Calculated properties

zinc manganese selenide (ZnMn₂Se₄) [Fd3̄m], +1.5% strain applied along the [001] axis by PW91 -> net moment 1.13 μB per atom
hafnium chromium nitride (HfCrN₂) [P6̄m2] by DFT (PBE) -> net moment 0.45 μB per atom